Computed values

Within LDA, ordered Ge0.5Si0.5O2 [C2] (under biaxial strain of -0.8% in the (001) plane) (remark: doubtful) is found to have a hole mass (harmonic mean over directions) of 3.617 m_e.

aluminum nitride [F-43m] (under biaxial strain of +2% in the (111) plane) was studied in GLLB-SC, where its hole mass (harmonic mean over directions) equals 0.721 m_e.

K2GeF6 [P-3m1] was studied in r²SCAN (remark: doubtful), where its hole mass (harmonic mean over directions) equals 6.432 m_e.

scandium tantalate [Cmmm] (in the unit cell of YTaO4) was studied in PBEsol, where its hole mass (harmonic mean over directions) equals 2.542 m_e.

Within LAK, TiZrS2Se2 [P3m1] (remark: doubtful: the gap is so narrow that the bands may be inverted) is found to have a hole mass (harmonic mean over directions) of 0.273 m_e.

ScInAsCl [R3m] was studied in optB88-vdW, where its hole mass (harmonic mean over directions) equals 1.246 m_e.

Within PBEsol, LaAs3O8 [Cm] (under an applied pressure of 3 GPa) is found to have a hole mass (harmonic mean over directions) of 1.796 m_e.

Al3B5N8 [Pmm2] was studied in LDA (remark: doubtful), where its hole mass (harmonic mean over directions) equals 1.120 m_e.

Within r²SCAN+rVV10, a nanosheet of ordered GeSe0.5Te0.5 is found to have a hole mass (harmonic mean over directions) of 0.142 m_e.

Within LDA, ordered Hf0.75Zr0.25O2 [P-4m2] (under biaxial strain of -0.8% in the (110) plane) (remark: doubtful) is found to have a hole mass (harmonic mean over directions) of 1.110 m_e.

A nanosheet of As4Se4BrClI2 (+0.75% uniaxial strain along the shortest lattice vector) was studied in PBE, where its hole mass (harmonic mean over directions) equals 1.035 m_e.

TiSi2O6 [C222] was studied in mBJ (remark: doubtful), where its hole mass (harmonic mean over directions) equals 2.946 m_e.

ordered AlSb0.75As0.25 [P-43m] was studied in PBEsol, where its hole mass (harmonic mean over directions) equals 0.175 m_e, its shear modulus (Hill average) equals 31.21 GPa, its Young's modulus (Hill average) equals 79.24 GPa, its elastic constant C11 equals 86.30 GPa and its elastic constant C12 equals 42.86 GPa.

Within vdW-DF-cx, LiAlSbNbO6 [Pm] (remark: doubtful) is found to have a hole mass (harmonic mean over directions) of 2.675 m_e.

Within PBEsol, rutile ZnF2 [P42/mnm] (+1.6% uniaxial strain along [100]) (remark: doubtful) is found to have a hole mass (harmonic mean over directions) of 3.035 m_e.

Within rev-vdW-DF2, bismuth monochloride [C2/m] is found to have a hole mass (harmonic mean over directions) of 0.273 m_e.

Within LAK, cadmium metastannate [C2/m] (under biaxial strain of -3% in the (001) plane) (remark: doubtful) is found to have a hole mass (harmonic mean over directions) of 4.210 m_e.

ZrLi2TeO6 [R3] (under biaxial strain of +1.6% in the (0001) plane, other dimensions fixed) was studied in PBE (remark: doubtful), where its hole mass (harmonic mean over directions) equals 2.453 m_e.

cubic double perovskite BiNaCs2I6 (under biaxial strain of -0.75% in the (111) plane) was studied in PBE (remark: doubtful), where its hole mass (harmonic mean over directions) equals 1.048 m_e.

Within LDA, SnMgS3 [P1] is found to have a hole mass (harmonic mean over directions) of 1.005 m_e.

Within r²SCAN, Ta2SrBa3O9 [P-3m1] (under biaxial strain of +0.8% in the (11-20) plane) (remark: doubtful) is found to have a hole mass (harmonic mean over directions) of 1.831 m_e.

Within GLLB-SC, tetragonal strontium titanate (remark: doubtful) is found to have a hole mass (harmonic mean over directions) of 1.669 m_e.

Within LDA (VWN), ordered GeS0.5Se0.5 [P21/c] is found to have a hole mass (harmonic mean over directions) of 0.587 m_e.

nitratine (NaNO3) [R-3c] (+1.5% biaxial strain in the (11-20) plane, other dimensions held) was studied in LDA (remark: doubtful), where its hole mass (harmonic mean over directions) equals 6.824 m_e.